Calculated properties

CCSD(T) with a fixed core hole on r2SCAN+rVV10 geometries gives a P atom (bonded to 3 Cl) of gaseous phosphorus trichloride (PCl3) (isolated molecule) a core-level P 2p3/2 binding-energy shift (relative to P bonded to 3 H in gaseous PH3) of 2.72 eV.
PBEsol on rescaled r2SCAN geometries predicts that C in an interstitial position (Cᵢ) in NiSi₂ [No. 225] (most stable site, C next to 3 Si and 1 Ni, C taken from diamond) (remark: not checked against measurements) has a solution energy (without zero-point energy) of 3.40 eV.
RPBE//rev-vdW-DF2 predicts that chd adsorbed on Mo(110) precovered with 1.7 PhEt per nm² (1.75 nm² cell, PhEt: ethylbenzene, chd: 1,3-cyclohexadiene) (remark: the same calculation in rev-vdW-DF2 missed its lab check on clean surfaces; the search may have missed a lower arrangement of the layer) has an adsorption energy (negative if bound) of -0.24 eV.
r2SCAN+rVV10 predicts that the band of the Si-O stretch of OH bonded to Si (mixed with the motion of the slab's own bonds; the higher in wavenumber of 2 such; one mode per cell) at the reacting site before the step O-HfCl3* + O → O-HfOCl2* + Cl (earlier: HfCl4 binds at O-H and loses Cl as HCl) on hydroxylated α-cristobalite SiO₂(101) (single silanols, 4.9 OH/nm²) (1.6 nm² cell) (remark: such values missed their lab check in r2SCAN+rVV10) has a harmonic wavenumber of 990 cm-1 and a harmonic wavenumber with D in place of H of 965 cm-1.
RPBE gives Sb (isolated adatom) on TaN (cubic phase, bare (100) surface, distorted) (remark: the same calculation in r2SCAN+rVV10 missed its lab check on barriers; a soft, vacancy-free slab, unlike the real crystal) a hopping diffusion barrier in the second easiest direction of 0.425 eV.
LC-ωPBE-D3(BJ)/SMD//B3LYP-D4 predicts that Si–Ge bond oxidation by aqueous H₂O₂/HF in the SiH₂(OH)-GeH₃ cluster model of SiGe (3 further explicit waters, etchant at 1 mol/L, its parts already together, multistep oxidation) (remark: this method missed its lab check) has a Gibbs energy of the reactant complex relative to the separated reactants (25 °C) of 16.7 kJ/mol, a Gibbs energy of the first transition state relative to the separated reactants (Si-O forms and 5 H transfers, 25 °C) of 54.9 kJ/mol, a Gibbs energy of the intermediate relative to the separated reactants (adduct, 25 °C) of 32.6 kJ/mol, a Gibbs energy of the second transition state relative to the separated reactants (Ge-O forms, Si-Ge breaks, O-O breaks and 3 H transfers, 25 °C) of 103.1 kJ/mol and a Gibbs energy of the product complex relative to the separated reactants (25 °C) of -447.5 kJ/mol.
LAK on r2SCAN geometries predicts that an H atom (neighbours Zn at 1.63 Å (which has 3 O), Zn at 1.67 Å (3 O); nearest O at 2.57 and 2.85 Å) at interstitial H (charge -1; as H on metal; nearest metals Zn at 1.6 Å, Zn at 1.7 Å, Zn at 2.9 Å, Zn at 3.2 Å and Zn at 3.2 Å) in amorphous In-Zn oxide (In:Zn = 1:5) (remark: such values missed their lab check, which had only other elements; a learned potential made the glass; usually not the lowest form at this charge; includes a lasting rearrangement of the glass; the sign means little, as η is near 1) has a quadrupole coupling C_Q of ²H of 0.052 MHz and a field-gradient asymmetry η of 0.93.
PBEsol ΔSCF on r2SCAN+rVV10 geometries gives a C atom (bonded to 3 H and N; one of 4 alike) of intact adsorbed SiH2(NMe2)2 on (111) surface of iridium with 25% of its fcc hollows occupied by oxygen in a 2×2 superstructure (coverage 0.98 per nm²) (remark: not checked against measurements; at best metastable, as a reacted form is lower) a core-level C 1s binding-energy shift (relative to C bonded to 3 H and N in gaseous SiH2(NMe2)2, after adding the adsorbate-free surface's work function) of -0.30 eV.
a mean-field microkinetic model on optB88-vdW//rev-vdW-DF2 (worse than guessing on published processes) predicts that thermal ALD of Mo5Si3 on Si-terminated Mo5Si3(110) from Mo(N(CH3)2)4, then SiHCl3, then H2 (doses: 10 Pa for 2 s then 100 Pa for 10 s then 100 Pa for 10 s, with 5 s purges) (remark: this model missed its lab check; growth from the precursor alone may be false; the model has no sink for the precursor's carbon, so any that stays limits growth; some by-products' volatility is assumed; self-limited growth, off the film's composition, with solid C favoured; the precursor alone deposits more if its residues can form a compound; growth that counts as self-limited may still rise with the dose) has a net Mo growth per cycle (300 °C) of 0.81 atoms/nm², a net Si growth per cycle (300 °C) of 0.029 atoms/nm², a net Mo growth per cycle (400 °C) of 7.2 atoms/nm² and a net Si growth per cycle (400 °C) of 0.99 atoms/nm².
DFT (PBEsol) predicts that the band of the symmetric N-C stretch of CH3 bonded to N (3 modes per cell) at the reacting site after the step S-H* + Hf(NMe2)4 → S-Hf(NMe2)3* + HNMe2 on Ge(100)-(2×1) with 0.5 ML SH and 0.5 ML H (one of each on every dimer, SH all on one side of the row) (1.3 nm² cell) (remark: not checked against measurements; the product may have lower forms; rough, from few k-points) has an infrared intensity (per cell, summed over both in-plane directions) of 310 km/mol.
r2SCAN+rVV10 on rev-vdW-DF2 geometries predicts that an ordered monolayer of the alcohol C12H26O (R-OH → RO* + H*, R = dodecyl, H* on a surface anion) on bare rutile SnO₂(110) (4.66 molecules per nm², 2 per cell) (remark: this kind of calculation missed its lab check; sensitive to the slab's thickness; such changes were mostly too negative; protons moved, so the layer isn't quite the equation's product) has a change in work function on coating (the step in the vacuum level, with no band bending) of -2.18 eV.
r2SCAN molecular dynamics gives one impact of a neutral 50 eV Ar atom on bare TiN(100) slab (incident along the normal, aimed at a point 0.1 Å from the middle of the widest gap between the top atoms, on a line that passes 1.40 Å from N at the top and 1.58 Å from N at the top, slab at 0 K, at the moment of the greatest force on the projectile) (remark: one trajectory, not a mean) a force on the projectile of 27.5 eV/Å, a distance from the projectile to the nearest Ti atom of 1.69 Å, a depth of the projectile (below the host's highest atom, negative above it) of -0.59 Å and a kinetic energy of the projectile of 25.15 eV.
r2SCAN+rVV10 predicts that the reaction AlCl3 → AlCl2* + Cl* (dissociative adsorption) on clean m-HfO₂(-111) (1.31 nm² cell) has a length of the new Al-O bond in the product of 1.81 Å and a length of the new Cl-Hf bond in the product of 2.88 Å.
harmonic transition-state theory on rev-vdW-DF2 gives the reaction H2* → 2 H* on Si-terminated CoSi2(111) precovered with 9.9 Cl per nm² (1.12 nm² cell) (remark: this method missed its lab check on clean surfaces' barriers; the surface itself rearranges; the layer rearranges into a lower form than its reference; the layer has a lower arrangement that the search missed; the barrier may be too high, as the path starts above the reactants' lowest state; counts from the reactant's rearranged layer; the top may be too high, as its layer is in a higher form than the reactant's; may include a further rebuilding of the surface; DFT didn't follow the whole path) a log10 of the forward rate constant in s⁻¹ (200 °C) of -5.4, a log10 of the forward rate constant in s⁻¹ (300 °C) of -2.6 and a log10 of the forward rate constant in s⁻¹ (400 °C) of -0.6.
HSE06 on r2SCAN geometries predicts that an O atom (bonded to 1 In, 1 Ga and 1 Zn; 3.54 Å from the defect) at an O vacancy (charge 0; the missing O was bonded to 1 In and 2 Zn; nearest metals Zn at 1.6 Å, Zn at 1.7 Å, In at 1.8 Å, Zn at 2.8 Å and In at 3.0 Å) in In-Ga-Zn oxide (amorphous, 1:1:4 metal atomic ratio) (remark: such values missed their lab check; a learned potential made the glass) has a quadrupole coupling C_Q of ¹⁷O of 4.87 MHz.
optB86b-vdW on r2SCAN geometries gives a Sn-on-Si substitution (Sn_Si) in Mo₃Si [No. 223] (rich limits set by the pure elements or spontaneous vacancies, ignoring other compounds) (remark: not checked against measurements) a solution energy (Mo-rich, Sn from bulk Sn) of 0.50 eV and a solution energy (Si-rich, Sn from bulk Sn) of 1.72 eV.
RPBE on rescaled r2SCAN geometries predicts that a free-standing (111) slab, 2.84 nm thick, of Al₂Sc [No. 227] (25 atomic layers, both faces Al-terminated and cut 1.64 Å above the next Sc layer, 300 K, current along [10-1]) (remark: not checked against measurements) has a ballistic conductance per width (Fermi level shifted by -0.2 eV) of 17.6 G₀/nm, a ballistic conductance per width (Fermi level shifted by -0.1 eV) of 18.0 G₀/nm, a ballistic conductance per width (Fermi level shifted by +0.1 eV) of 13.4 G₀/nm and a ballistic conductance per width (Fermi level shifted by +0.2 eV) of 11.9 G₀/nm.
r2SCAN meta-GGA gives a V_N–S complex near the interface of SiO₂ with Si₃N₄ (1.1 Å into the amorphous SiO2 from interface 1) (remark: one site in one model; the defect moves or rebonds away from this site; its rebonding leaves an atom further out short of a bond; not checked against measurements) a binding energy (positive if bound) relative to a free S atom (charge +1 before and after) of 3.24 eV, a binding energy (positive if bound) relative to a free S atom (charge 0 before and after) of 2.53 eV, a binding energy (positive if bound) relative to a free S atom (charge -1 before and after) of 2.92 eV, a binding energy (positive if bound) relative to a free S atom (Fermi level at the VBM of amorphous Si3N4) of 3.24 eV, a binding energy (positive if bound) relative to a free S atom (Fermi level at mid-gap of amorphous Si3N4) of 2.75 eV and a binding energy (positive if bound) relative to a free S atom (Fermi level at the CBM of amorphous Si3N4) of 2.92 eV.
optB88-vdW on rev-vdW-DF2 geometries predicts that an ordered monolayer of the carboxylic acid C5H10O2 (R-COOH → RCOO* + H*, R = butyl, H* on a surface anion) on bare GaN(10-10) (3.04 molecules per nm², 1 per cell) (remark: not checked against measurements) has a reaction energy per molecule (from the uncoated surface and the gas, negative if favourable) of -3.97 eV.
PBEsol on r2SCAN geometries predicts that vacancy-mediated migration of Be in Ru₂Al₃ [No. 139] (on Al's site, paired with a vacancy of Al) (remark: not checked against measurements) has a solute-vacancy binding energy (positive if they attract) of -0.03 eV.
B3LYP-D4/C-PCM predicts that the TS of water-induced Ge–Se bond cleavage in GeH₂(OH)–SeGeH₃, a GeSe cluster model, in aqueous solution (3 further explicit waters, in pure water, direct path with no adduct; at this point: Ge-O forms, Ge-Se breaks and H transfer) has a Ge-Se distance (bond to the leaving group) of 2.956 Å, a magnitude of the imaginary frequency of 44 cm-1, a Ge-O distance (forming bond) of 1.899 Å and an angle between the forming bond and the bond to the leaving group of 175 degrees.
ωB97M-V//r2SCAN+rVV10 gives the reaction O-AlEt2* + H2O2 → O-AlEt(OEt)* + H2O (oxidant's insertion; following O-H* + AlEt3 → O-AlEt2* + C2H6; the grafted Al is bonded to one O and one OH of the surface) on hydroxylated α-Al₂O₃(0001) with 15.3 bridging OH/nm² (1.37 nm² cell) (remark: not checked against measurements) an adsorption energy before reaction (negative if bound) of -0.78 eV, a reaction energy (from the separated reactants to the separated products) of -4.50 eV, a reaction energy (from the separated reactants to the adsorbed products, before desorption) of -4.93 eV and a desorption energy of the gaseous product of 0.44 eV.
rev-vdW-DF2 on r2SCAN+rVV10 geometries predicts that the reaction Si-O + HCl → Si-Cl + H-O of one molecule with one Si-O bond in Al₂SiO₅ in non-crystalline form (at the bond with the lowest transition state found) (remark: barely checked against measurements; a learned potential made the glass; probably about 0.2 eV too low, to judge by coupled cluster on molecules; the search is unsure in glasses with a metal; the molecule may have easier ways to react; the attacked bond doesn't fully break) has an activation barrier (from the molecule's lowest state beside the bond) of 0.60 eV.
r2SCAN+rVV10 predicts that the band of the N-H stretch of hydrogen-bonded NH2 bonded to Si (the lower in wavenumber of 2 such; one mode per cell) at the reacting site after the step N-HfCl(NH2)2* + NH3 → N-Hf(NH2)3* + HCl (earlier: HfCl4 binds at N-H and loses Cl as HCl, then NH3 replaces the grafted group's Cl with NH2, releasing HCl (twice)) on β-Si₃N₄(0001) (NH₂: 6.0 nm⁻², NH: 6.0 nm⁻²) (1.5 nm² cell) (remark: such values missed their lab check in r2SCAN+rVV10; the product may have lower forms) has a harmonic wavenumber of 3232 cm-1 and a harmonic wavenumber with D in place of H of 2356 cm-1.
r2SCAN on HSE06 geometries predicts that F on O's site next to Hf on La's site in hexagonal La2O3 [P-3m1] (charge -1, spin 1/2, on the O site with 6 La at a mean 2.73 Å, about C1 symmetry, nucleus: La with 7 O at 2.32 to 2.79 Å, 6.68 Å from the atom with the most spin) (remark: the cell is far too small for this state) has a net spin on the atom (in its Voronoi cell) of 0.005 electrons.
optB88-vdW//rev-vdW-DF2 predicts that the elementary step SiH(CH₃)₃* → Si(CH₃)₃* + H* on CH₃-covered Ru(0001) with 5.9 preadsorbed CH₃ per nm² (1.02 nm² cell) (remark: the same calculation in rev-vdW-DF2 missed its lab check on clean surfaces' barriers; any barrier to entering the layer is left out) has an energy of the transition state relative to the gas-phase reactant of -0.41 eV.
DD-RSH-CAM predicts that Ag in an interstitial position (Agᵢ) in zinc-blende GaSb [No. 216] (remark: a lower state may be missing; this method missed its lab check) has a highest stable charge of 1 e and a lowest stable charge of 0.00 e.
ωB97M-V//ωB97X-D3(BJ) predicts that the reactant adduct in the vapor-phase protolysis step Ga(CH₃)₂(OH) + H₂O → Ga(CH₃)(OH)₂ + CH₄ (singlet) (remark: not checked against measurements) has an enthalpy at 298 K relative to the separated reactants of -52.0 kJ/mol.
HSE06 on r2SCAN geometries gives a Zn atom (bonded to 4 O; 3.43 Å from the defect) at an O vacancy with one H 3.1 Å away (charge -1; as H on metal; the missing O was bonded to 2 Ga and 1 Zn; the metals nearest to the vacant site are In at 1.8 Å, Zn at 2.1 Å, Ga at 2.7 Å, In at 3.0 Å and Ga at 3.1 Å) in In-Ga-Zn oxide (amorphous, 1:1:2 metal atomic ratio) (remark: such values missed their lab check; a learned potential made the glass; it may ionize in a larger cell; metals trap two of the electrons, and in HSE06 such forms are almost never as stable as charge +1; the sign means little, as η is near 1) a quadrupole coupling C_Q of ⁶⁷Zn of -16.5 MHz.
r2SCAN+rVV10 on rev-vdW-DF2 geometries predicts that an ordered monolayer of the amine C12H27N (R-NH2 → RNH2*, R = dodecyl) on bare Au(111) (remark: not checked against measurements; without the herringbone reconstruction; a small difference, which magnifies errors) has a reaction energy per added molecule (on going from 3.92 to 4.58 per nm², negative if favourable) of -0.9 eV.
rev-vdW-DF2 predicts that the reaction CHCHCHCHCHCH* + O* → CHCHCHCHCCH* + OH* on W(110) has a C-H distance in the transition state (breaking bond) of 1.49 Å, a H-O distance in the transition state (forming bond) of 1.24 Å, a magnitude of the transition state's imaginary frequency (rigid slab) of 1408 cm-1, a net Bader charge on the adsorbate in the transition state of -3.42 e and a zero-point correction to the forward barrier of -0.16 eV.
HSE06 hybrid DFT predicts that the Al–vacancy complex (Al_Zn–Vac_In) in InGaZnO₄ [No. 10] (with its cations ordered, on the In site with 6 O neighbours at a mean 2.19 Å, net spin 1 μB at charge -1 and 0 μB at charge -2) (remark: such barriers missed their lab check, and real ones can be far lower) has a classical capture barrier from the configuration-coordinate curves (electron capture at charge -1) of 0.05 eV.